At the PBEsol level, the (010) surface of ZrCoSi (space group Pnma) (3.8 Å film) shows a N(E) within ~0.2 eV of E<sub>F</sub> of 1.098 states/eV per atom.
According to HSE06, a CoCuAl<sub>2</sub>(110) slab (space group #225) (8.2 Å film) has a N(E) within ~0.2 eV of E<sub>F</sub> of 0.357 states/eV per atom.
At the r²SCAN level, a (100)-oriented film of PtB (about 8 Å thick, with Ni for the outermost Pt) (remark: doubtful) shows a N(E) within ~0.2 eV of E<sub>F</sub> of 0.298 states/eV per atom.
According to HSE03, an ordered Zr<sub>0.8</sub>Ti<sub>0.2</sub>N(110) slab (space group #87) (15.1 Å film) has a N(E) within ~0.2 eV of E<sub>F</sub> of 0.347 states/eV per atom.
At the MS0 level, Ti<sub>3</sub>MoIr (space group #63) shows a N(E) within ~0.2 eV of E<sub>F</sub> of 1.006 states/eV per atom.
According to LDA, a ScAgZn<sub>2</sub>(110) slab (space group #225) (18.0 Å film) has a N(E) within ~0.2 eV of E<sub>F</sub> of 0.419 states/eV per atom.
According to PBEsol, an A15 Mo(001) slab (3.1 Å film) has a N(E) within ~0.2 eV of E<sub>F</sub> of 1.097 states/eV per atom.
At the r²SCAN level, the (10-10) surface of TiPdIn (space group P63/mmc) (4.0 Å film) shows a N(E) within ~0.2 eV of E<sub>F</sub> of 1.314 states/eV per atom.
According to r²SCAN+rVV10, a W<sub>4</sub>Ni<sub>9</sub>(10-11) slab (space group #166) (3.9 Å film) has a N(E) within ~0.2 eV of E<sub>F</sub> of 1.296 states/eV per atom.
At the PBEsol level, an Y<sub>4</sub>PdAg<sub>2</sub>Ga(10-10) slab (space group #166) (7.2 Å film) shows a N(E) within ~0.2 eV of E<sub>F</sub> of 0.751 states/eV per atom.
At the r²SCAN+SOC level, a PtAu<sub>4</sub>Ag(010) slab (space group #36) (14.8 Å film) shows a N(E) within ~0.2 eV of E<sub>F</sub> of 0.359 states/eV per atom.
According to PBEsol, Mg<sub>3</sub>Au<sub>2</sub>Zn<sub>4</sub> (space group #12) has a N(E) within ~0.2 eV of E<sub>F</sub> of 0.312 states/eV per atom.
At the r²SCAN level, NbVFe<sub>2</sub> (space group #123) (remark: doubtful) shows a N(E) within ~0.2 eV of E<sub>F</sub> of 0.723 states/eV per atom, an avg. Fermi velocity v<sub>F</sub> of 3.409 10⁵ m/s, a spin polarisation of the electronic states near the Fermi level of -18.09 % and a largest atomic spin magnetic moment of 1.460 Bohr magnetons.
According to HSE06, a SrPtZn(10-10) slab (space group #189) (18.8 Å film) has a N(E) within ~0.2 eV of E<sub>F</sub> of 0.256 states/eV per atom.
According to r²SCAN, a LaAuGe(11-20) slab (space group #187) (4.4 Å film) has a N(E) within ~0.2 eV of E<sub>F</sub> of 0.842 states/eV per atom.
At the r²SCAN+D3(BJ) level, a 2D sheet of IrSnSe<sub>4</sub> (space group #12) (1 layer) shows a N(E) within ~0.2 eV of E<sub>F</sub> of 0.801 states/eV per atom.
According to HSE06, a (101)-oriented film of Mn<sub>2</sub>Co<sub>4</sub>Ga<sub>2</sub>C (about 8 Å thick (on the ordered crystal's own axes)) has a N(E) within ~0.2 eV of E<sub>F</sub> of 0.174 states/eV per atom, a spin polarisation of the electronic states near the Fermi level of 88.28 % and a largest atomic spin magnetic moment of 3.486 Bohr magnetons.
At the PBEsol level, a Pt<sub>6</sub>Ni<sub>5</sub>Si(010) slab (space group #65) (11.5 Å film) shows a N(E) within ~0.2 eV of E<sub>F</sub> of 1.364 states/eV per atom, a spin polarisation of the electronic states near the Fermi level of -42.21 % and a largest atomic spin magnetic moment of 0.730 Bohr magnetons.
According to PBEsol, a (010)-oriented film of YbPd<sub>2</sub>Si (about 10 Å thick, with Pt for the outermost Pd) (remark: doubtful: the average over energy may be far from the value at the Fermi level itself, and can even change the other way) has a N(E) within ~0.2 eV of E<sub>F</sub> of 2.836 states/eV per atom.
According to LDA, the (110) surface of Ta4NbW (space group P4/mmm) (4.6 Å film) (remark: doubtful) has a N(E) within ~0.2 eV of E<sub>F</sub> of 1.285 states/eV per atom.
At the HSE06 level, a (110)-oriented film of SrLa<sub>2</sub> (about 8 Å thick, with Ba for the outermost Sr) shows a N(E) within ~0.2 eV of E<sub>F</sub> of 1.156 states/eV per atom.
According to r²SCAN, a Ca<sub>2</sub>PtAs<sub>2</sub>(110) slab (space group #12) (7.9 Å film) has a N(E) within ~0.2 eV of E<sub>F</sub> of 0.481 states/eV per atom.
At the PBEsol level, a (110)-oriented film of Cr<sub>4</sub>Al (about 9 Å thick ({310} on the underlying cubic axes)) shows a N(E) within ~0.2 eV of E<sub>F</sub> of 0.740 states/eV per atom.
At the SG4 level, an YAsO(100) slab (space group #44) (9.8 Å film) (remark: doubtful: the cell's symmetry or starting geometry may have kept it from a lower structure) shows a N(E) within ~0.2 eV of E<sub>F</sub> of 0.396 states/eV per atom.
At the MS0 level, Ti<sub>3</sub>WRu<sub>2</sub> (space group #123) shows a N(E) within ~0.2 eV of E<sub>F</sub> of 0.570 states/eV per atom.
According to WC, AlB2-type ZrB2 (space group P6/mmm) has a N(E) within ~0.2 eV of E<sub>F</sub> of 0.107 states/eV per atom.
At the r²SCAN level, a Zr<sub>2</sub>Co<sub>2</sub>Sn(110) slab (space group #65) (14.9 Å film) shows a N(E) within ~0.2 eV of E<sub>F</sub> of 0.860 states/eV per atom.
At the vdW-DF level, a ScAuAgGa(110) slab (space group #216) (4.6 Å film) shows a N(E) within ~0.2 eV of E<sub>F</sub> of 0.517 states/eV per atom.
At the HSE06 level, a (110)-oriented film of NbPt<sub>2</sub> (about 10 Å thick, with Ti for the outermost Nb) shows a N(E) within ~0.2 eV of E<sub>F</sub> of 0.350 states/eV per atom.
At the PBEsol level, the (100) surface of LaHf2Ir2 (space group I4/mmm) (8.9 Å film) shows a N(E) within ~0.2 eV of E<sub>F</sub> of 1.202 states/eV per atom.
According to HISS, a La<sub>3</sub>Pt<sub>2</sub>CuIn<sub>3</sub>(10-10) slab (space group #189) (13.3 Å film) has a N(E) within ~0.2 eV of E<sub>F</sub> of 0.539 states/eV per atom.
At the r²SCAN level, a Ti<sub>3</sub>MoIr<sub>2</sub>(010) slab (space group #65) (13.1 Å film) shows a N(E) within ~0.2 eV of E<sub>F</sub> of 0.740 states/eV per atom.